DFT results

According to DFT (r2SCAN), MgZrIr4Zn2 (space group P4/mmm) has a DOS(E_F) (with SOC) of 0.34 per eV per atom and a binding energy per atom relative to free atoms (SOC included) of 4.97 eV per atom.

At the DFT (r2SCAN) level, tetragonal Hf5ZnIn4 (space group P4/mmm) shows a DOS(E_F) (with SOC) of 0.58 per eV per atom.

According to DFT (r2SCAN), rhombohedral Ca4Au3Sn (space group R-3m) has a DOS(E_F) (with SOC) of 0.36 per eV per atom.

According to r²SCAN+rVV10, Bi2CuS4 (space group Pnma) has a DOS(E_F) (with SOC) of 0.60 per eV per atom.

At the DFT (r2SCAN) level, tetragonal Ni2Pt (space group I41/amd) shows a DOS(E_F) (with SOC) of 1.22 per eV per atom and a binding energy per atom relative to free atoms (SOC included) of 4.85 eV per atom.

According to r²SCAN+rVV10, BaCd2Sb2 (space group P-3m1) has a DOS(E_F) (with SOC) of 0.003 per eV per atom.

According to DFT (r2SCAN), tetragonal Ta3PdAu (space group I4mm) has a DOS(E_F) (with SOC) of 0.56 per eV per atom.

According to DFT (r2SCAN), hexagonal La3IrAl3Ge2 (space group P-62m) has a DOS(E_F) (with SOC) of 0.27 per eV per atom.

At the DFT (r2SCAN) level, tetragonal MgInSn (space group I4mm) shows a DOS(E_F) (with SOC) of 0.45 per eV per atom.

According to r²SCAN+rVV10, rhombohedral InSnSb2 (space group R-3m) has a DOS(E_F) (with SOC) of 0.56 per eV per atom.

According to DFT (r2SCAN), monoclinic BaCaAu (space group P21/c) has a DOS(E_F) (with SOC) of 0.76 per eV per atom.

According to DFT (r2SCAN), Hf5ZnSn3 (space group P63/mcm) has a DOS(E_F) (with SOC) of 0.64 per eV per atom.

According to DFT (r2SCAN), YAu4In3 (space group R-3m) has a DOS(E_F) (with SOC) of 0.41 per eV per atom.

At the DFT (r2SCAN) level, orthorhombic Ir6Zn5Ge (space group Cmmm) shows a DOS(E_F) (with SOC) of 0.35 per eV per atom.

According to DFT (r2SCAN), monoclinic CrIrSe4 (space group P21/c) has a DOS(E_F) (with SOC) of 0.38 per eV per atom.

At the DFT (r2SCAN) level, tetragonal La2Ir4Ge3Si (space group P-4m2) shows a DOS(E_F) (with SOC) of 0.51 per eV per atom.

At the DFT (r2SCAN) level, tetragonal MoPt6Cu (space group P4/mmm) shows a DOS(E_F) (with SOC) of 0.74 per eV per atom.

According to DFT (r2SCAN), WFeB2 (space group Amm2) has a DOS(E_F) (with SOC) of 0.39 per eV per atom and a binding energy per atom relative to free atoms (SOC included) of 6.41 eV per atom.

According to DFT (r2SCAN), monoclinic AuSnF (space group C2) has a DOS(E_F) (with SOC) of 0.20 per eV per atom.

At the DFT (r2SCAN) level, tetragonal LaAm4N5 (space group I4/m) shows a DOS(E_F) (with SOC) of 0.98 per eV per atom.

According to DFT (r2SCAN), rhombohedral NiPd3Sb8 (space group R-3) has a DOS(E_F) (with SOC) of 0.29 per eV per atom.

At the r²SCAN+rVV10 level, Sn2TaNbTe4 (space group P-6m2) shows a DOS(E_F) (with SOC) of 0.42 per eV per atom.

According to DFT (r2SCAN), ZrPtSn (space group P63mc) has a DOS(E_F) (with SOC) of 0.14 per eV per atom.

According to r²SCAN+rVV10, monoclinic Pb2U3S8 (space group C2/m) has a DOS(E_F) (with SOC) of 0.36 per eV per atom.